Simulation summary

RhAl in Pm-3m, on the lattice of NiAl / MACE-MPA-0 (machine-learned potential) / bulk modulus: 342 GPa
KF in Fm-3m, at 4 GPa / DFT (PBE) / mean electron effective mass: 0.54 electron masses
tetragonal GaAlBi2 in #115 / LAK / calculated band gap: 0.00 eV
V in Im-3m / DFT-LDA / bulk modulus: 210 GPa [lab value: bulk modulus 161.9 GPa (298 K)]